DFT results

diamond cubic Si (Fd-3m), Au on Si's site next to Se on Si's site, in its lowest form at each charge by DD-r²SCAN -> V_rel (q = 0) 8.3 Å³, min. slope of formation energy vs. (001) biaxial tensile strain across orientational variants of the defect, charge 0 -110 meV/%, maximum dE_f/dε over defect orientations for biaxial tensile strain in the (001) plane, charge state 0 -43 meV/%, rate of change of the formation energy with uniaxial-stress tensile strain along [110], q = 0, lowest value over orientations -74 meV/%, rate of change of the formation energy with uniaxial-stress tensile strain along [110], q = 0, highest value over orientations 8 meV/%
2H-MoS2 (P63/mmc), Re on Mo's site next to Se on S's site, 2H polytype, at the measured lattice, charge -1, atom: Se with 2 Mo at 2.52 to 2.56 Å, 1 Re at 2.54 Å and 7 S at 3.01 to 3.23 Å, part of the defect by PBEsol ΔSCF on r²SCAN geometries (remark: such values missed their lab check, which had only other elements) -> Se 3d XPS chemical shift vs. Se on the S site (q = 0) -0.38 eV
gas-phase reaction of Al(CH3CH(CH3)O)(CH3)2 with N2H4 to form Al(CH3CH(CH3)O)(NH2NH)(CH3) and CH4 by PW6B95-D3(BJ)//ωB97X-D3(BJ) (remark: the same calculation in ωB97M-V missed its lab check on activation energies) -> ΔH‡ (298 K, singlet path, vs. separated reactants) 21.1 kJ mol⁻¹
CoCl/CoSi(100) adsorption system (Co/Si-terminated, 6.8 CH3/nm² preadsorbed), 1.17 nm² cell by optB88-vdW//rev-vdW-DF2 (remark: the same calculation in rev-vdW-DF2 missed its lab check on clean surfaces; the layer rearranges into a higher form than its reference, and a lower one may exist) -> formation energy, ΔE_form, using solid Co, HCl gas and H2 gas as references -0.70 eV, coverage-induced change in adsorption energy from the clean surface (positive if weaker) 0.22 eV